Computed values

r²SCAN+rVV10 gives trigonal Se5Sn3Te [P3m1] (on the lattice of Pt3TeSe5) (remark: doubtful: it relaxed to a cell whose proportions differ from the given one's by over 8%) a theoretical band gap of 0.00 eV.
PBE+D3(BJ) predicts that hexagonal MoS4W [P-6m2] (-2.4% biaxial strain in the (0001) plane) has a static permittivity of 12.2.
Vashishta (force field) gives hexagonal silica [P6_422] (-0.8% biaxial strain in the (0001) plane) an energy relative to the unstrained cell of 0.443 meV/atom and a mean in-plane stress, positive in tension of -0.674 GPa.
DFT (PBEsol) predicts that rhombohedral Cd2SeTe [R3m] (on the lattice of Hg2SeTe) has a mean distance to the nearest neighbour of 2.698 Å and a mean distance from the Cd site to its 4 nearest neighbours of 2.745 Å.
PBE+D4 gives Cs2LiGaH4F2 [C2/m] (+1% uniaxial strain along [001]) a mean electron mass of 0.60 electron masses.
rev-vdW-DF2 gives α-germanium selenide (+1.5% uniaxial strain along [001]) a mean electron mass of 0.24 electron masses.
MACE-MPA-0 (machine-learned potential) predicts that TiW [P4/mmm] has a volume of 16.2 Å³ per atom.
DFT (PBEsol) predicts that rhombohedral CuGaOSe [R3m] (at 3 GPa) has a change in volume of -3.098 %.
DFT (PBE) gives trigonal AlBNP [P3m1] (-1% biaxial strain in the (0001) plane) a mean electron mass of 0.43 electron masses.
PW91 predicts that orthorhombic AuIn4Ni6Pd [Pmm2] has a density of states within about 0.4 eV of the Fermi level of 0.759 states/eV per atom.
DFT (PBE) gives hexagonal P2S3Ti3 [P-62m] an energy of formation of -0.90 eV per atom.
PET-OMAD-S (machine-learned potential) predicts that cubic NbNiSi [F-43m] (at 3 GPa) has a lowest optical phonon at the zone centre (negative if imaginary) of 264.8 cm⁻¹.
LAK predicts that HfZrCl8 [P2] has a theoretical smallest direct gap of 4.110 eV.
DFT (PBE) predicts that CuAu-ordered GaInSb2 (+2.4% uniaxial strain along [100], other dimensions held) (remark: without LO-TO splitting) has a top optical phonon of 194 cm⁻¹.
PET-MAD-S 1.6 (machine-learned potential) gives VW3CN3 [P3m1] a shear modulus (Hill average) of 163.0 GPa, a Young's modulus (Hill average) of 417.0 GPa, an elastic constant C11 of 528.0 GPa, an elastic constant C12 of 180.8 GPa, an elastic constant C13 of 188.2 GPa and an elastic constant C33 of 681.4 GPa.
PBEsol+D3(BJ)-ATM predicts that LiOH [P4/nmm] (-1.6% uniaxial strain along [110]) has a static permittivity of 8.2.
DFT (PBEsol) gives cubic palladium monosilicide [P2_13] (on the lattice of CoSi) a lowest optical phonon at the zone centre (negative if imaginary) of 108.7 cm⁻¹.
DFT (PBEsol) gives monoclinic CoKSe2 [C2/c] (remark: not the ground state; doubtful) a net moment of 0.00 μB per atom.
GW (G0W0 from PBE) gives tetragonal tin dioxide [P4_2/nmc] a theoretical smallest direct gap of 2.117 eV. Experimentally, SnO2 (rutile, P42/mnm) has a band gap of 3.7 eV (0 K).
EAM (force field) predicts that orthorhombic Al2CoNi2Ti [Amm2] (remark: doubtful: it relaxed to a cell whose proportions differ from the given one's by over 8%) has a lowest optical phonon at the zone centre (negative if imaginary) of -55.72 cm⁻¹.
SevenNet-0 (machine-learned potential) gives orthorhombic Co5Fe4Pd [Cmmm] (remark: doubtful: it relaxed to a cell whose proportions differ from the given one's by over 8%) a volume of 11.9 Å³ per atom.
DFT (PBEsol) predicts that hexagonal LaOs3Pb2 [P6/mmm] (at 3 GPa) has a lattice constant a of 5.693 Å, a lattice constant c of 4.336 Å, a density of 15.34 g/cm³ and a mean distance to the nearest neighbour of 2.815 Å.
DFT (PBEsol) gives cubic AuLi3 [Fm-3m] an elastic constant C44 of 28.23 GPa and a Poisson's ratio (Hill average) of 0.370.
PET-OMat-S+D3(BJ) (machine-learned potential) predicts that Li2SnWO6 [R3] has a volume of 10.6 Å³ per atom.